Calculated properties

amorphous HfO2 surface at a coverage of 6.7 OH per nm², surface O atom (bonded to H and Hf, and to Mo of the adsorbate; 1.9 Å below the adsorbate-free surface's top heavy atom) beside intact adsorbed MoO2Cl2, coverage 0.84 per nm²; HSE06 ΔSCF on r2SCAN+rVV10 geometries (remark: its lab check passed, but had no case like this; one small patch, and a learned potential made the glass); core-level O 1s binding energy (from the vacuum level of the adsorbate-free surface, calibrated to one measured line) 536.37 eV; core-level O 1s binding-energy shift (relative to the substrate's own line) 2.03 eV
amorphous SiO2 with 4.1 OH per nm², surface O atom (bonded to H and Si, and to B of the adsorbate; donating an H bond to O; 0.1 Å below the adsorbate-free surface's top heavy atom) beside intact adsorbed BH3, coverage 0.69 per nm²; HSE06 ΔSCF on r2SCAN+rVV10 geometries (remark: its lab check passed, but had no case like this; one small patch, and a learned potential made the glass; the surface is metastable, as it has a lower form; at best metastable, as a reacted form is lower); core-level O 1s binding energy (from the vacuum level of the adsorbate-free surface, calibrated to one measured line) 539.13 eV; core-level O 1s binding-energy shift (relative to the substrate's own line) 0.96 eV
amorphous Al2O3 surface at a coverage of 7.2 OH per nm², surface O atom (bonded to 3 Al; 2.8 Å below the surface's top heavy atom; O-Al 1.74 to 1.84 Å; one of 3 alike); PBEsol ΔSCF on r2SCAN+rVV10 geometries (remark: one small patch, and a learned potential made the glass; the surface is metastable, as it has a lower form); core-level O 1s binding energy (from the vacuum level, calibrated to one measured line) 536.01 eV; core-level O 1s binding-energy shift (relative to the substrate's own line) -0.03 eV